Compound	Space group	System	Theory	Remark	Result
MoP	P-6m2	vacancy-mediated Co diffusion, on P's site, paired with a vacancy of P	PBEsol on r²SCAN geometries	-	transition-state cobalt magnetic moment 0.83 μB
t-HfO<sub>2</sub> (001) slab in vacuum (P42/nmc, 6 cation layers)	-	indexed on a 3.6 × 3.6 × 5.2 Å cell, with 2 × (O replaced by NH) on each face per 25 Å² cell	r²SCAN on r²SCAN+rVV10 geometries	not checked against measurements	bulk energy of the parent phase with respect to monoclinic P21/c bulk 147.5 meV per cation
surface step HCOOH* + O* → HCOO* + OH* on the (110) face of tungsten	-	-	harmonic transition-state theory on rev-vdW-DF2	this method missed its lab check on barriers	log10 k<sub>fwd</sub> (s⁻¹ per site, unit coverages) at 200 °C 9.6; log10 k<sub>fwd</sub> (s⁻¹ per site, unit coverages) at 300 °C 10.2; log10 k<sub>fwd</sub> (s⁻¹ per site, unit coverages) at 400 °C 10.6; log10 of the site-normalized backward rate constant in s⁻¹ at unit coverages, 300 °C 11.6
amorphous oxide with a metal composition of In:Ga:Zn = 1:3:6	-	O atom (bonded to 1 In and 2 Zn; 2.55 Å from the defect) at an O vacancy holding one H (charge -1; as H on metal; the missing O was bonded to 1 In, 2 Ga and 1 Zn; nearest metals Ga at 1.7 Å, Ga at 1.7 Å, Zn at 1.9 Å, In at 2.6 Å and Ga at 3.2 Å)	LAK on r²SCAN geometries	such values missed their lab check; a learned potential made the glass; metals trap two of the electrons, and in HSE06 such forms are almost never as stable as charge +1	C_Q(¹⁷O) -3.06 MHz